- Al₃Ir in P6₃/mmc, freestanding (0001) thin film (t = 1.93 nm), 15 atomic planes, both surfaces truncated at the Al plane 1.32 Å above the next Al/Ir plane: r2SCAN (remark: magnetic here, unlike the bulk, perhaps spuriously) maximum atomic magnetic moment 0.12 Bohr magnetons, minimum local magnetic moment (negative if antiparallel to the largest) 0.00 Bohr magnetons, Σμ_i over all atoms in the 20-atom cell 0.52 Bohr magnetons
- Ru in P6₃/mmc, (0001) cleavage with Co replacing Ru atoms at the fracture plane, Γ_Co = 7.9 nm⁻² (1 per 2 primitive 2D cells), cell charge q = 0, cleaved between atomic planes spaced by 2.13 Å: r2SCAN largest magnetic moment on any atom after rigid separation by 0.25 Å 1.86 Bohr magnetons, largest magnetic moment on any atom after rigid separation by 0.45 Å 1.95 Bohr magnetons, largest magnetic moment on any atom after rigid separation by 0.57 Å 1.98 Bohr magnetons, largest magnetic moment on any atom after rigid separation by 0.65 Å 2.00 Bohr magnetons, largest magnetic moment on any atom after rigid separation by 0.9 Å 2.03 Bohr magnetons, largest magnetic moment on any atom after rigid separation by 1.4 Å 2.03 Bohr magnetons
- Co in P63/mmc, free-standing 1.19 nm thick (0001) film, 6 atomic layers, with 9.6 N atoms/nm² adsorbed in an ordered layer on the top face: r2SCAN on rescaled PBEsol geometries maximum atomic magnetic moment 1.92 Bohr magnetons, minimum local magnetic moment (negative if antiparallel to the largest) -0.04 Bohr magnetons, Σμ_i over all atoms in the 13-atom cell 20.81 Bohr magnetons
- N₄Si₃ in P6₃/m, mode I cleavage on (112̄1), β-Si₃N₄ prototype, separated between planes 0.52 Å apart, Si outermost on each cleaved face: r2SCAN largest magnetic moment on any atom after rigid separation by 1.9 Å 0.46 Bohr magnetons, largest magnetic moment on any atom after rigid separation by 2.6 Å 0.50 Bohr magnetons, largest magnetic moment on any atom after rigid separation by 3.6 Å 0.54 Bohr magnetons, largest site magnetic moment with the two halves moved rigidly far apart 0.54 Bohr magnetons
- TiAl in P4/mmm, free-standing 2.95 nm thick (110) film, indices of the four-atom cell, 21 atomic layers, both faces Al-terminated: PBEsol on rescaled r2SCAN geometries (remark: functionals differ widely on its moments) maximum atomic magnetic moment 0.00 Bohr magnetons
- WC in P-6m2, free-standing 1.86 nm diameter [2-1-10] nanowire, 76 atoms per repeat, as W38C38: r2SCAN (remark: magnetic here, unlike the bulk, perhaps spuriously) maximum atomic magnetic moment 0.49 Bohr magnetons, minimum local magnetic moment (negative if antiparallel to the largest) -0.34 Bohr magnetons, Σμ_i over all atoms in the 76-atom cell 0.62 Bohr magnetons